DFT results

When zinc-blende beryllium sulfide (at 1.5 GPa) is calculated with DFT (r2SCAN), the length of lattice vector a is 4.844 Å, the mass per unit volume is 2.400 g cm⁻³, the mean nearest-neighbour distance is 2.098 Å, the min. S–1NN distance is 2.098 Å, the longest S bond length in the first coordination shell is 2.098 Å and the volumetric change is -1.483 %. In experiments on BeS (ZnS type, F-43m) at ambient pressure, the density is 2.36 g/cm³. In experiments on BeS (zinc blende, F-43m) at ambient pressure, a = 4.863 Å (298 K, X-ray diffraction).
We ran DFT (PBEsol) on SiC (space group I212121) and found that its length of lattice vector a is 4.322 Å, its lattice parameter b is 4.487 Å, its cell length c is 8.941 Å, its mass per unit volume is 3.072 g cm⁻³ and its mean nearest-neighbour distance is 1.785 Å. As measured, SiC (phase not stated) has a density of 3.18 g/cm³ (fibre).
When Ti2CuPd5 (space group I4/mmm) (-1.2% (001) biaxial strain) is calculated with DFT (r2SCAN), the length of lattice vector a is 5.481 Å, the cell length c is 7.644 Å, the mass per unit volume is 10.00 g cm⁻³, the mean nearest-neighbour distance is 2.721 Å, the min. Pd–1NN distance is 2.721 Å and the longest Pd bond length in the first coordination shell is 2.740 Å.
When MgBiO3 (space group R-3) (+2% (10-10) biaxial strain) is calculated with HISS, the theoretical energy gap is 2.48 eV.
When Pb6S3Se2Te (space group C2/m) is calculated with PET-MAD-S 1.6 (machine-learned potential), the bulk elastic modulus is 38 GPa.
When GeSiC (space group P3m1) (at 1.5 GPa) is calculated with DFT (PBEsol), the DOS within ~0.2 eV of E_F is 0.208 states/eV per atom, the unscreened plasma energy averaged over polarisation directions is 4.806 eV, the ħω_p,ab is 5.035 eV, the ħω_p,c is 4.312 eV, the ⟨ρλ⟩ (orientational average) is 17.01 10⁻¹⁶ Ω m² and the resistivity–mean free path product in the basal plane is 16.15 10⁻¹⁶ Ω m².
We ran hybrid DFT (HSE06) on Ta3In (space group P4/mmm) (-2.4% (100) biaxial strain) (remark: without LO-TO splitting) and found that its maximum zone-center phonon frequency (no LO-TO splitting) is 191 cm^-1.
We ran DFT-LDA on Mn6Zn2CN (space group Fm-3m) and found that its volume is 10.2 Å^3/atom.
We ran DFT (r2SCAN) on FeSc3N (space group Pm-3m) (remark: doubtful) and found that its magnetic moment per atom is 0.16 μ_B/atom.
We ran DFT-LDA on AuIn (space group Pnma) and found that its DOS within ~0.2 eV of E_F is 0.300 states/eV per atom.
We ran DFT (r2SCAN) on IrRhZnAl (space group F-43m) and found that its length of lattice vector a is 5.975 Å, its mass per unit volume is 12.07 g cm⁻³, its mean nearest-neighbour distance is 2.587 Å, its min. Al–1NN distance is 2.587 Å and its longest Al bond length in the first coordination shell is 2.587 Å.
We ran DFT (r2SCAN) on Cs3TlF4 (space group R3m) and found that its theoretical min. direct gap is 5.115 eV.
When Sr3Sc2O7 (space group I4/mmm) is calculated with DFT-LDA, the enthalpy of formation is -3.37 eV/atom.
When K2CuCl (space group Cmcm) is calculated with DFT (PBEsol), the volume is 31.5 Å^3/atom.
When ordered Mg0.5Zn0.5Se (space group R-3m) is calculated with r2SCAN+D3(BJ), the enthalpy of formation is -1.00 eV/atom.
When SrCo2Sn2 (space group I4/mmm) is calculated with hybrid DFT (HSE06), the bulk elastic modulus is 77 GPa.